Computed values

B3LYP-D4/C-PCM with 12 explicit outer waters run on [CrCl₂(H₂O)₄]⁺ dissolved in water, geometry: octahedral, multiplicity: 4 finished: mean bond length from Cr to Cl = 2.369 Å, mean bond length from Cr to water = 2.005 Å, number of hydrogen bonds donated to the outer waters = 8, number of hydrogen bonds accepted from the outer waters = 4